With PBEsol, we obtain for Nb$_2$Mo$_3$ (R-3m) a lowest zone-center optical phonon frequency (negative if imaginary) of 199.3 cm⁻¹.
With revTPSS, we obtain for Cu$_2$VTeS$_3$ (Cm) ((001) plane strained biaxially by +1.5%) a D(E) averaged from about 0.2 eV below to about 0.2 eV above E$_F$ of 0.543 states/eV per atom.
Calculations on ZnCd$_5$Se$_2$Te$_4$ (P3m1) with HSE06 yield a calculated band-gap energy of 1.1 eV.
Calculations on K2InBiI4Br2 (P1) with MVS yield an electron band mass of 0.38 m₀.
With HISS, we obtain for Sn$_4$Se$_3$Te (R-3m) an atomic volume of 28 Å³/atom.
With HSE06, we obtain for TiMo$_3$Ru$_4$ (P-6m2) an atomic volume of 14 Å³/atom.
With SCAN+rVV10, we obtain for Ba$_2$CaSe$_3$ (P-3m1) an E$_f$ of -2.3 eV per atom.
Calculations on MoPt$_6$Zn (P4/mmm) with HSE06 yield a calculated band-gap energy of 0.0 eV.
With r2SCAN+D3(BJ), we obtain for VSn$_2$S$_3$Se$_3$ (R3) an E$_f$ of -0.6 eV per atom.
With DD-RSH-CAM+SOC, we obtain for SrBi$_2$O$_6$ (P-31m) ((10-10) plane strained biaxially by +3%) a calculated minimum direct energy gap of 4.277 eV.
With r2SCAN, we obtain for AuBO2 (Cc) (remark: without LO-TO splitting) a top zone-centre optical mode of 1347 cm⁻¹.
Calculations on La$_2$Ni$_2$GeAs (P-6m2) with vdW-DF3-opt2 yield an atomic volume of 21 Å³/atom.
With PET-OMat-S (machine-learned potential), we obtain for La$_2$C$_2$N$_4$IBr (Pm) an E$_f$ of -1.1 eV per atom.
Calculations on Sr$_2$Cu$_2$Zn (Immm) with PBEsol yield a lowest zone-center optical phonon frequency (negative if imaginary) of 82.46 cm⁻¹.
Calculations on ErCoAg (Imma) with r2SCAN+SOC (remark: doubtful: the average over energy may be far from the value at the Fermi level itself, and can even change the other way) yield a D(E) averaged from about 0.2 eV below to about 0.2 eV above E$_F$ of 1.374 states/eV per atom.
Measurements on HfTiO4 (orthorhombic, Pbcn) find an optical gap of 3.42 eV (film, annealed, indirect allowed transition, XPS Hf:Ti 0.38:0.62, optical absorption). With HSE06, we obtain for HfTiO$_4$ (P2/c) a calculated band-gap energy of 4.5 eV.